DFT results

monoclinic TiHf3S7Se in Cm, neutral S vacancy (V_S) (site 6 of 7), 36-atom cell | rVV10 | calculated widest gap near the Fermi level 0.697 eV | calculated gap between filled and empty levels 0.000 eV
Ag7Cu2 in C2/m | r²SCAN+SOC | density of states within about 0.4 eV of the Fermi level 0.272 states/eV per atom
Ca2MgZn3 in R-3m, neutral Ca interstitial, 24-atom cell | HSE06 | density of states within about 0.4 eV of the Fermi level 0.416 states/eV per atom
GaAl5As3Sb3 in Pm, neutral As vacancy (site 2 of 3), 24-atom cell | LDA (remark: doubtful: the moment doesn't fit the electron count, so bands are partly filled on this k-mesh) | net spin moment of the cell 0.650 μB | largest spin moment on one atom 0.182 μB
cubic AlIr7 in Fm-3m, substitutional Sn impurity at the Al site (Sn_Al), 1 in 4 | r²SCAN | lattice constant a 7.699 Å | mean distance from the doped site to its 12 nearest neighbours 2.769 Å | change in volume per atom 1.174 %
monoclinic Zn3HgS3Te in Cm, neutral Hg vacancy (V_Hg), 32-atom cell, from the pure elements | PBEsol+D3(BJ) (remark: doubtful: it includes the strain energy of another functional's geometry) | formation energy 0.8 eV
rhombohedral YSiO in R-3m, substitutional Sb impurity at the Si site (Sb_Si), 1 in 14 | HSE06 (remark: doubtful: it includes the strain energy of another functional's geometry) | substitution energy 1.2 eV
cubic Ni5Nb in F-43m, substitutional Mo impurity at the Nb site (Mo_Nb), 1 in 4 | r²SCAN | density of states within about 0.4 eV of the Fermi level 0.849 states/eV per atom